DFT results

| Compound | Space group | System | Functional | Electron affinity [eV] |
|---|---|---|---|---|
| (010)-oriented monoclinic Rb₂SrSn₂Se₄ surface | C2/m | t_film = 4.2 Å | DFT-PBEsol | 3.28 |
| (111)-oriented cubic Cs₂ThCl₆ surface | Fm3̄m | t_film = 18.5 Å | r2SCAN+rVV10 | 2.01 |